Simulation summary

ωB97M-V/SMD//B3LYP-D4 gives the transition state in the aqueous cleavage of the Al-O bond of Al(OH)2(H2O)-OSi(OH)3 (a cluster model of a silicate of Al) by OH⁻ (3 further explicit waters, etchant at 1 mol/L, hydrolysis; at this point: Al-O breaks) a WBI of the Al–O bond to the leaving group of 0.17, an intrinsic atomic orbital (IAO) charge on the Al center of 1.47 e and an IAO charge on the leaving O of -0.88 e.